Simulation summary

B3 AlP, at p = 2 GPa by WC → reciprocal of the direction-averaged inverse hole effective mass 0.351 m0
ordered Sc0.5In0.5N in P4/mmm, at p = 12 GPa by PBEsol (remark: doubtful) → reciprocal of the direction-averaged inverse hole effective mass 0.497 m0
TiSi3C4 in P-4m2, under biaxial strain of +1% in the (001) plane by PBE → reciprocal of the direction-averaged inverse hole effective mass 0.676 m0, ΔE vs. the undeformed cell 2.280 meV per atom, avg. in-plane stress (+ = tension) 3.443 GPa
KTaO3 in Pm-3m by SCAN (remark: doubtful) → reciprocal of the direction-averaged inverse hole effective mass 1.485 m0